First-principles data

## ordered Ge1.5Si1.5N4 in Imm2, -3% strain applied along the [100] axis
PBE results
longest center-to-vertex distance in the Ge coordination polyhedron: 2.030 Å
average lateral strain: 0.528 %